Computed values

We ran DFT (r2SCAN) on a (11-20)-oriented InAuCuBi surface [P3m1, no. 156] (6.5 Å thick film) and found that its electronic density of states near the Fermi level (within about 0.2 eV) is 0.513 states/eV per atom. We ran SCAN on TiCoSi [P-62m, no. 189] (remark: doubtful: it includes the strain energy of another functional's geometry) and found that its ΔEf is -0.77 eV atom⁻¹. When Sb4S2SeTe3 [Cm] is calculated with r2SCAN+D3(BJ), the average layer spacing d_avg is 9.850 Å. We ran DFT (PBEsol) on a (100)-oriented In3Ga2PSb4 surface [Imm2, no. 44] (4.4 Å thick film) and found that its calculated smallest direct gap is 0.741 eV. We ran DFT (PBEsol) on a neutral Rh vacancy in Ti4Rh3 [R-3] (28-atom cell) and found that its electronic density of states near the Fermi level (within about 0.4 eV) is 1.000 states/eV per atom. When Y2Sc2Ge2N [I4/mmm] is calculated with DFT (PBEsol), the C33 is 192.3 GPa, the C44 is 47.53 GPa, the Poisson's ratio (Hill) is 0.229, the isotropic aggregate VP is 6.024 km s⁻¹, the transverse sound velocity vt of the polycrystalline aggregate is 3.571 km s⁻¹ and the Debye temperature from elastic constants is 438.1 K. When neutral Pb_Se (site 2 of 3) in Na2PbGeSe4 [Cm, no. 8] (32-atom simulation cell, with respect to the elemental phases) is calculated with DFT-LDA (remark: doubtful), the E_f is 2.16 eV. We ran PET-MAD-S 1.6 (machine-learned potential) on Cd2Zn4S2Te3Se [Cm, no. 8] and found that its bulk modulus B0 is 52 GPa. When Au_Ir in TiFe2Ir [F-43m, no. 216] (1 out of 8) is calculated with DFT (PBEsol), the substitutional energy is 1.25 eV. When the (010) surface of LaInPo2 [Amm2] (8.9 Å film) is calculated with DFT (r2SCAN), the surface energy per unit area is 0.52 J/m². When Pb substituting for Sn (site 1 of 2) in HfZrSn2Se8 [P3m1] (1 in 6) is calculated with r2SCAN+D3(BJ), the substitutional energy is 1.04 eV. We ran hybrid DFT (HSE06) on the (001) surface of MgPd2As [Pnma] (8.4 Å film) and found that its electronic density of states near the Fermi level (within about 0.2 eV) is 0.369 states/eV per atom. We ran rVV10 on Se_Te in Hf3S5Te [P3m1, no. 156] (1 out of 4) (remark: doubtful) and found that its electronic density of states near the Fermi level (within about 0.4 eV) is 0.193 states/eV per atom. We ran DFT (r2SCAN) on Li substituting for Zn (site 6 of 6) in Zn3S2Se [Pm] (1 in 12) and found that its length of lattice vector a is 6.755 Å, its lattice parameter b is 3.829 Å, its c-axis length is 9.519 Å, its average bond length at the dopant site (4 nearest neighbors) is 2.392 Å and its change in cell volume per atom is -0.289 %. When a (11-20) slab of BaNiF6 (barium hexafluoronickelate(IV)) [R-3m, no. 166] (7.3 Å thick film) is calculated with DFT (r2SCAN), the electron affinity is 6.90 eV. When the (100) surface of PdF4 [Fdd2] (11.5 Å film) is calculated with hybrid DFT (HSE06), the calculated smallest direct gap is 1.623 eV.